DFT results

r2SCAN+D3(BJ) predicts that a sheet of Sb2S2Te (parallel-stacked bilayer, S on top of Sb) has a computed Eg (direct) of 1.188 eV.